Calculated properties

In6GaSb7 (R3m) by PBE (remark: doubtful: it includes the strain energy of another functional's geometry) -> ΔH$_f$ -0.1 eV per atom
MoSiC2 (P63mc) by LDA -> ΔH$_f$ 0.3 eV per atom
TaPbSe2S2, sheet by PBEsol -> ΔH$_f$ -0.5 eV per atom
V$_2$S$_5$ (Cmmm, no. 65) by PET-OMat-S (machine-learned potential) -> ΔH$_f$ -0.4 eV per atom